{"formula": "K2BeO2", "sg": "P21/c", "case": "(010) surface, 5.7 Å film", "xc": "HSE06", "theoretical band gap [eV]": 2.78}
{"formula": "BaPd5Ga2", "sg": "Immm", "case": "(100) surface, 9.9 Å film", "xc": "HSEsol", "theoretical band gap [eV]": 0.00}
{"formula": "(101)-oriented V8Sn surface", "sg": "I4/mmm", "case": "8.6 Å film", "xc": "r2SCAN+SOC", "theoretical band gap [eV]": 0.00}
{"formula": "(110)-oriented Y3Ru2Zn surface", "sg": "P4/mmm", "case": "4.8 Å film", "xc": "LDA", "theoretical band gap [eV]": 0.00}